Computed values

According to DFT-r2SCAN, ScPtGa(210) surface (Pnma) has a surface energy of 1.39 J/m2.